Compound & System & Method & Remark & +2/+1 trap level above the valence band edge of amorphous Y₂O₃ [eV] & Thermodynamic transition level (+2/+1), energy below the conduction band minimum of amorphous Y₂O₃ [eV] & +2/+1 trap level above the valence band edge of amorphous SiO₂ [eV] & Thermodynamic transition level (+2/+1), energy below the conduction band minimum of amorphous SiO₂ [eV] \\
\hline
an O vacancy near the interface of amorphous Y2O3 on amorphous SiO2 & 2.7 Å into the amorphous Y2O3 from interface 1, at a site bonded to 4 Y & HSE & one site in one model; a metastable level; the glass itself may hold the carrier; the defect moves or rebonds away from this site; a nearby site is lower; a lower state of another sort isn't counted; a lower structure may be missing; this method missed its lab check & 4.37 & 0.78 & 5.89 & 1.58 \\